orthorhombic GaIn$_{2}$P$_{3}$ (Imm2)
functional: HSE06@PBE
theoretical largest energy gap near the Fermi level: 1.530 eV
theoretical E$_{gap}$ (HOMO-LUMO): 1.530 eV

ZnS (Cm), neutral S-on-Zn antisite (site 5 of 5), 30-atom cell, Zn-rich
functional: DFT-PBE
remark: doubtful: it includes the strain energy of another functional's geometry
formation energy E$_{f}$: 5.61 eV

tetragonal Al$_{4}$CuRu (P4/mmm), neutral point defect Al$_{\mathrm{i}}$, supercell size: 24 atoms, reference: pure elements
functional: DFT-PBEsol
formation energy E$_{f}$: 0.77 eV

normal spinel Ga$_{2}$MgO$_{4}$, neutral point defect H$_{\mathrm{i}}$, supercell size: 28 atoms, reference: pure elements
functional: DFT (LDA)
formation energy E$_{f}$: 2.72 eV

monoclinic ordered KCl$_{0.6}$Br$_{0.4}$ (C2/m)
functional: HSE06@PBE
theoretical band gap: 5.78 eV

NZP-type Ti$_{4}$CaP$_{6}$O$_{24}$
functional: DFT-HSE06
theoretical largest energy gap near the Fermi level: 4.566 eV
theoretical E$_{gap}$ (HOMO-LUMO): 4.566 eV

(1 0 0) orthorhombic Zn$_{5}$S$_{3}$SeTe surface (Imm2), 7.9 Å thick
functional: DFT-HSE06
valence band maximum below the vacuum level: 5.66 eV

(1 0 0) tetragonal Au$_{2}$Y$_{3}$ surface (P4/mbm), 8.0 Å thick
functional: DFT (LDA)
E$_{vac}$ − E$_{F}$: 3.65 eV

RhCo (R-3m), (10-11) surface, 4.5 Å film
functional: DFT-PBEsol
average distance from each atom to its closest neighbor: 2.429 Å
z$_{max}$ − z$_{min}$ of the slab's atomic positions: 3.675 Å
minimum nearest-neighbour distance: 2.360 Å

(11$\bar{2}$0) hexagonal ordered Zr$_{0.5}$Ti$_{0.5}$N surface (P$\bar{6}$m2), 7.7 Å thick
functional: DFT-PBEsol
density of states N(E) averaged over approximately E$_{F}$ ± 0.2 eV: 0.570 states/eV per atom

monoclinic Hf$_{4}$CN$_{3}$ (C2/m)
functional: DFT-PBEsol
density of states N(E) averaged over approximately E$_{F}$ ± 0.2 eV: 0.260 states/eV per atom

monoclinic GeSi$_{2}$ (Cm)
functional: DFT-PBEsol
length of lattice vector a: 6.741 Å
unit-cell parameter b: 11.68 Å
c: 6.738 Å
β (conventional cell): 109.5 degrees